With DFT (LDA), we obtain for the (11$\bar{2}$0) facet of Cd$_2$PI [R3m] (4.3 Å slab) a calculated smallest direct gap of 2.503 eV.